BaBi2O6 in Fddd, holes by HSE06 + spin-orbit coupling → Seebeck coefficient S at T = 600 K and doping concentration 1e+18 cm⁻³ 750 uV/K, Seebeck coefficient S at T = 600 K and doping concentration 1e+19 cm⁻³ 552 uV/K, Seebeck coefficient S at T = 600 K and doping concentration 1e+20 cm⁻³ 357 uV/K, Seebeck coefficient S at T = 600 K and doping concentration 1e+21 cm⁻³ 188 uV/K
BaAl₂Ti₂O₈ in P3̄, #147, electrons by HSE06 + spin-orbit coupling (remark: The electrons are so heavy that they may hop rather than move in bands, which the calculation assumes) → Seebeck coefficient S at T = 600 K and doping concentration 1e+18 cm⁻³ -853 uV/K, Seebeck coefficient S at T = 600 K and doping concentration 1e+19 cm⁻³ -654 uV/K, Seebeck coefficient S at T = 600 K and doping concentration 1e+20 cm⁻³ -456 uV/K, Seebeck coefficient S at T = 600 K and doping concentration 1e+21 cm⁻³ -257 uV/K
Y₃AlC₃ in Pmma, #51, holes by r2SCAN + spin-orbit coupling (remark: The undoped crystal's own electrons and holes change the coefficient by 10 μV/K or more up to 10²¹ per cm³ at 300 K, up to 10²¹ at 600 K and up to 10²¹ at 900 K, and the second set's often at heavier doping and lower temperature too. Those values, of which some even have their sign reversed, hang on the overlap, and on giving electrons and holes the same relaxation time. r2SCAN can close a real gap. HSE06 gives these bands no gap) → Seebeck coefficient S at T = 600 K and doping concentration 1e+18 cm⁻³ 0 uV/K, Seebeck coefficient S at T = 600 K and doping concentration 1e+19 cm⁻³ 0 uV/K
SrLa₄ON₄ in I4/m, #87, holes by HSE06 + spin-orbit coupling → Seebeck coefficient S at T = 600 K and doping concentration 1e+18 cm⁻³ 717 uV/K, Seebeck coefficient S at T = 600 K and doping concentration 1e+19 cm⁻³ 518 uV/K, Seebeck coefficient S at T = 600 K and doping concentration 1e+20 cm⁻³ 322 uV/K, Seebeck coefficient S at T = 600 K and doping concentration 1e+21 cm⁻³ 139 uV/K
Si(CN2)2 in Pn-3m, electrons by HSE06 + spin-orbit coupling → Seebeck coefficient S at T = 600 K and doping concentration 1e+18 cm⁻³ -770 uV/K, Seebeck coefficient S at T = 600 K and doping concentration 1e+19 cm⁻³ -572 uV/K, Seebeck coefficient S at T = 600 K and doping concentration 1e+20 cm⁻³ -374 uV/K, Seebeck coefficient S at T = 600 K and doping concentration 1e+21 cm⁻³ -181 uV/K
SrSnP in P4/nmm, electrons by r2SCAN + spin-orbit coupling (remark: The undoped crystal's own electrons and holes change the coefficient by 10 μV/K or more up to 10²¹ per cm³ at 300 K, up to 10²¹ at 600 K and up to 10²¹ at 900 K, and the second set's often at heavier doping and lower temperature too. Those values hang on the overlap, and on giving electrons and holes the same relaxation time. r2SCAN can close a real gap. HSE06 gives these bands no gap) → Seebeck coefficient S at T = 600 K and doping concentration 1e+20 cm⁻³ -5 uV/K, Seebeck coefficient S at T = 600 K and doping concentration 1e+21 cm⁻³ -4 uV/K
CaIrIn4 in Pmma, holes by r2SCAN + spin-orbit coupling (remark: The undoped crystal's own electrons and holes change the coefficient by 10 μV/K or more up to 10²¹ per cm³ at 300 K, up to 10²¹ at 600 K and up to 10²¹ at 900 K, and the second set's often at heavier doping and lower temperature too. Those values hang on the overlap, and on giving electrons and holes the same relaxation time. HSE06 gives these bands no gap) → Seebeck coefficient S at T = 600 K and doping concentration 1e+18 cm⁻³ 3 uV/K, Seebeck coefficient S at T = 600 K and doping concentration 1e+19 cm⁻³ 3 uV/K, Seebeck coefficient S at T = 600 K and doping concentration 1e+20 cm⁻³ 3 uV/K, Seebeck coefficient S at T = 600 K and doping concentration 1e+21 cm⁻³ 0 uV/K
TlH5P2O8 in C2/c, holes by HSE06 + spin-orbit coupling → Seebeck coefficient S at T = 600 K and doping concentration 1e+18 cm⁻³ 747 uV/K, Seebeck coefficient S at T = 600 K and doping concentration 1e+19 cm⁻³ 549 uV/K, Seebeck coefficient S at T = 600 K and doping concentration 1e+20 cm⁻³ 353 uV/K, Seebeck coefficient S at T = 600 K and doping concentration 1e+21 cm⁻³ 171 uV/K
antifluorite K₂PtCl₆, holes by HSE06 + spin-orbit coupling → Seebeck coefficient S at T = 600 K and doping concentration 1e+18 cm⁻³ 787 uV/K, Seebeck coefficient S at T = 600 K and doping concentration 1e+19 cm⁻³ 588 uV/K, Seebeck coefficient S at T = 600 K and doping concentration 1e+20 cm⁻³ 390 uV/K, Seebeck coefficient S at T = 600 K and doping concentration 1e+21 cm⁻³ 190 uV/K
Ga₂TeSe₄ in I4/m, #87, holes by HSE06 + spin-orbit coupling → Seebeck coefficient S at T = 600 K and doping concentration 1e+18 cm⁻³ 704 uV/K, Seebeck coefficient S at T = 600 K and doping concentration 1e+19 cm⁻³ 506 uV/K, Seebeck coefficient S at T = 600 K and doping concentration 1e+20 cm⁻³ 313 uV/K, Seebeck coefficient S at T = 600 K and doping concentration 1e+21 cm⁻³ 150 uV/K
hexagonal Sb₂Te in P3̄m1, #164, holes by r2SCAN + spin-orbit coupling (remark: The undoped crystal's own electrons and holes change the coefficient by 10 μV/K or more up to 10¹⁹ per cm³ at 300 K, up to 10²⁰ at 600 K and up to 10²⁰ at 900 K, and the second set's often at heavier doping and lower temperature too. Those values, of which some even have their sign reversed, hang on the gap, and on giving electrons and holes the same relaxation time. r2SCAN can close a real gap) → Seebeck coefficient S at T = 600 K and doping concentration 1e+18 cm⁻³ 8 uV/K, Seebeck coefficient S at T = 600 K and doping concentration 1e+19 cm⁻³ 29 uV/K, Seebeck coefficient S at T = 600 K and doping concentration 1e+21 cm⁻³ 41 uV/K
D024 HfPd3 in P63/mmc, electrons by HSE06 + spin-orbit coupling → Seebeck coefficient S at T = 600 K and doping concentration 1e+21 cm⁻³ 5 uV/K
Li2SrSiO4 in P3121, holes by HSE06 + spin-orbit coupling (remark: The holes are so heavy that they may hop rather than move in bands, which the calculation assumes) → Seebeck coefficient S at T = 600 K and doping concentration 1e+18 cm⁻³ 829 uV/K, Seebeck coefficient S at T = 600 K and doping concentration 1e+19 cm⁻³ 631 uV/K, Seebeck coefficient S at T = 600 K and doping concentration 1e+20 cm⁻³ 433 uV/K, Seebeck coefficient S at T = 600 K and doping concentration 1e+21 cm⁻³ 240 uV/K
Zr₃AlC₂ MAX phase in P6₃/mmc, #194, holes by HSE06 + spin-orbit coupling → Seebeck coefficient S at T = 600 K and doping concentration 1e+18 cm⁻³ 9 uV/K, Seebeck coefficient S at T = 600 K and doping concentration 1e+19 cm⁻³ 9 uV/K, Seebeck coefficient S at T = 600 K and doping concentration 1e+20 cm⁻³ 9 uV/K, Seebeck coefficient S at T = 600 K and doping concentration 1e+21 cm⁻³ 12 uV/K
4H-SiC, holes by HSE06 + spin-orbit coupling → Seebeck coefficient S at T = 600 K and doping concentration 1e+18 cm⁻³ 692 uV/K, Seebeck coefficient S at T = 600 K and doping concentration 1e+19 cm⁻³ 494 uV/K, Seebeck coefficient S at T = 600 K and doping concentration 1e+20 cm⁻³ 298 uV/K, Seebeck coefficient S at T = 600 K and doping concentration 1e+21 cm⁻³ 119 uV/K
ZnS in P3m1, #156, holes by r2SCAN + spin-orbit coupling → Seebeck coefficient S at T = 600 K and doping concentration 1e+18 cm⁻³ 668 uV/K, Seebeck coefficient S at T = 600 K and doping concentration 1e+19 cm⁻³ 471 uV/K, Seebeck coefficient S at T = 600 K and doping concentration 1e+20 cm⁻³ 278 uV/K, Seebeck coefficient S at T = 600 K and doping concentration 1e+21 cm⁻³ 113 uV/K
Sr(OH)Cl·4H₂O in P1̄, #2, holes by HSE06 + spin-orbit coupling (remark: The holes are so heavy that they may hop rather than move in bands, which the calculation assumes) → Seebeck coefficient S at T = 600 K and doping concentration 1e+18 cm⁻³ 793 uV/K, Seebeck coefficient S at T = 600 K and doping concentration 1e+19 cm⁻³ 595 uV/K, Seebeck coefficient S at T = 600 K and doping concentration 1e+20 cm⁻³ 396 uV/K, Seebeck coefficient S at T = 600 K and doping concentration 1e+21 cm⁻³ 194 uV/K
Sc₂Rh₅AlB₂ in P4/mbm, #127, holes by r2SCAN + spin-orbit coupling (remark: The undoped crystal's own electrons and holes change the coefficient by 10 μV/K or more up to 10²¹ per cm³ at 300 K, up to 10²¹ at 600 K and up to 10²¹ at 900 K, and the second set's often at heavier doping and lower temperature too. Those values hang on the overlap, and on giving electrons and holes the same relaxation time. r2SCAN can close a real gap) → Seebeck coefficient S at T = 600 K and doping concentration 1e+21 cm⁻³ 35 uV/K
KCuO in I4/mmm, holes by HSE06 + spin-orbit coupling → Seebeck coefficient S at T = 600 K and doping concentration 1e+18 cm⁻³ 792 uV/K, Seebeck coefficient S at T = 600 K and doping concentration 1e+19 cm⁻³ 593 uV/K, Seebeck coefficient S at T = 600 K and doping concentration 1e+20 cm⁻³ 397 uV/K, Seebeck coefficient S at T = 600 K and doping concentration 1e+21 cm⁻³ 212 uV/K
Cu₂HgIn₂S₅ in Cm, #8, holes by r2SCAN + spin-orbit coupling (remark: The undoped crystal's own electrons and holes change the coefficient by 10 μV/K or more up to 10¹⁹ per cm³ at 300 K, up to 10²⁰ at 600 K and up to 10²⁰ at 900 K, and the second set's often at heavier doping and lower temperature too. Those values, of which some even have their sign reversed, hang on the gap, and on giving electrons and holes the same relaxation time. r2SCAN can close a real gap) → Seebeck coefficient S at T = 600 K and doping concentration 1e+19 cm⁻³ -4 uV/K
BiSbTe₂S in R3m, #160, holes by r2SCAN + spin-orbit coupling (remark: The undoped crystal's own electrons and holes change the coefficient by 10 μV/K or more up to 10¹⁸ per cm³ at 300 K, up to 10¹⁹ at 600 K and up to 10²⁰ at 900 K, and the second set's often at heavier doping and lower temperature too. Those values hang on the gap, and on giving electrons and holes the same relaxation time. r2SCAN usually makes a gap too narrow. HSE06 gives these bands a gap of 0.05 eV) → Seebeck coefficient S at T = 600 K and doping concentration 1e+18 cm⁻³ 16 uV/K
MgPd2PtO6 in Cmmm, electrons by HSE06 + spin-orbit coupling → Seebeck coefficient S at T = 600 K and doping concentration 1e+18 cm⁻³ 163 uV/K, Seebeck coefficient S at T = 600 K and doping concentration 1e+19 cm⁻³ -176 uV/K, Seebeck coefficient S at T = 600 K and doping concentration 1e+20 cm⁻³ -298 uV/K, Seebeck coefficient S at T = 600 K and doping concentration 1e+21 cm⁻³ -176 uV/K
ZrP₂ in Pnma, #62, electrons by r2SCAN + spin-orbit coupling (remark: The undoped crystal's own electrons and holes change the coefficient by 10 μV/K or more up to 10²¹ per cm³ at 300 K, up to 10²¹ at 600 K and up to 10²¹ at 900 K, and the second set's often at heavier doping and lower temperature too. Those values hang on the overlap, and on giving electrons and holes the same relaxation time. r2SCAN can close a real gap. HSE06 gives these bands no gap) → Seebeck coefficient S at T = 600 K and doping concentration 1e+18 cm⁻³ -8 uV/K, Seebeck coefficient S at T = 600 K and doping concentration 1e+19 cm⁻³ -8 uV/K
KLi6BiO6 in R-3m, holes by HSE06 + spin-orbit coupling → Seebeck coefficient S at T = 600 K and doping concentration 1e+18 cm⁻³ 791 uV/K, Seebeck coefficient S at T = 600 K and doping concentration 1e+19 cm⁻³ 592 uV/K, Seebeck coefficient S at T = 600 K and doping concentration 1e+20 cm⁻³ 394 uV/K, Seebeck coefficient S at T = 600 K and doping concentration 1e+21 cm⁻³ 199 uV/K